compound; symmetry; functional; Bi–neighbour distance averaged over the 2 closest atoms [Å]
K4BiSbO5; Amm2; PBE; 2.077